We ran HSE on the (010) surface of HfPdSb (Pnma) (8.7 Å film) and found that its density of states within about 0.2 eV of the Fermi level is 0.453 states/eV per atom. When the (10-10) surface of Nb2IrAl3 (P63/mmc) (8.9 Å film) is calculated with r2SCAN+SOC, the density of states within about 0.2 eV of the Fermi level is 0.465 states/eV per atom. When the (111) surface of Ni2Si (Fm-3m) (6.1 Å film) is calculated with HSE, the density of states within about 0.2 eV of the Fermi level is 0.179 states/eV per atom. When a (100)-oriented slab of AlMo (thickness t ≈ 8 Å) is calculated with LDA, the density of states within about 0.2 eV of the Fermi level is 0.892 states/eV per atom. When the (110) facet of Ga5VTi4 (P4/mmm, No. 123) (7.7 Å thick film) is calculated with LDA, the density of states within about 0.2 eV of the Fermi level is 0.965 states/eV per atom. When a two-dimensional (2D) nanosheet of VMoSe2Te2 (Pm, No. 6) (3 monolayers) is calculated with r²SCAN, the density of states within about 0.2 eV of the Fermi level is 0.355 states/eV per atom, the spin polarisation near the Fermi level is -46.31 % and the largest spin moment on one atom is 1.088 μB. When the (10-10) facet of C14 Cr2Nb (4.2 Å thick film) is calculated with GGA-PBEsol, the density of states within about 0.2 eV of the Fermi level is 1.392 states/eV per atom. When the (110) facet of La2MgCa (P4/mmm, No. 123) (5.7 Å thick film) is calculated with MVS (remark: doubtful), the density of states within about 0.2 eV of the Fermi level is 0.804 states/eV per atom. We ran HSE on the (001) facet of Ag4CaP2 (P4_2/mnm, No. 136) (6.1 Å thick film) and found that its density of states within about 0.2 eV of the Fermi level is 0.125 states/eV per atom. We ran GGA-PBEsol on the (110) facet of GaCuHfSc (F-43m, No. 216) (4.6 Å thick film) and found that its density of states within about 0.2 eV of the Fermi level is 1.421 states/eV per atom and its largest spin moment on one atom is 0.000 μB. When a (0001)-oriented slab of Ga2Mg (~10 Å thick, outermost Ga replaced by Sn) is calculated with LDA, the density of states within about 0.2 eV of the Fermi level is 0.425 states/eV per atom. When a (100)-oriented slab of V2Ta3C5 (approximately 9 Å thick, {211} in cubic notation, with niobium replacing the outermost tantalum) is calculated with v2-sregTM, the density of states within about 0.2 eV of the Fermi level is 0.369 states/eV per atom. When the (11-20) surface of Ca2LaAg2Ge2 (R-3m) (6.8 Å film) is calculated with HSE, the density of states within about 0.2 eV of the Fermi level is 0.390 states/eV per atom. We ran rVV10 on a sheet of GeSeTe (Pmm2) (1 layer) (remark: doubtful) and found that its density of states within about 0.2 eV of the Fermi level is 0.481 states/eV per atom. When a (0001) film of Mg4PdAu2 (about 15 Å thick (on the ordered crystal's own axes), with Cd for the outermost Mg) is calculated with GGA-PBEsol, the density of states within about 0.2 eV of the Fermi level is 0.329 states/eV per atom. When the (001) facet of WUC2 (Pnma, No. 62) (16.5 Å thick film) is calculated with PBEsol+SOC, the density of states within about 0.2 eV of the Fermi level is 1.212 states/eV per atom.